DFT results

Compound & Theory & Conduction band offset (second layer relative to the first layer) [eV] & Valence band offset (first layer relative to the second layer) [eV] & Computed E$_{g}$(first layer) [eV] & Computed E$_{g}$(second layer) [eV] \\
\hline
In$_{0.4375}$Al$_{0.5625}$As$_{0.375}$Sb$_{0.625}$/InAsSb (Sb fraction 0.125), (001) orientation, at the in-plane lattice constant of AlSb & HSE06 with spin–orbit coupling & -1.010 & 0.062 & 1.050 & 0.102 \\
InAs0.8125Sb0.1875/GaAs0.1875Sb0.8125 on GaSb(001) & HSE06 with spin–orbit coupling & 0.587 & -0.326 & 0.111 & 0.371 \\
SiGe (Ge fraction 0.78125)/Si$_{0.65625}$Ge$_{0.21875}$Sn$_{0.125}$, (001) orientation, at the in-plane lattice constant of Si$_{0.21875}$Ge$_{0.78125}$ & HSE06 with spin–orbit coupling & -0.278 & 0.149 & 0.933 & 0.804 \\
CdMgTe (Cd fraction 0.75)/MgSeTe (Te fraction 0.875), (001) orientation, at the in-plane lattice constant of CdTe & HSE06 with spin–orbit coupling & 0.627 & 0.497 & 1.643 & 2.767 \\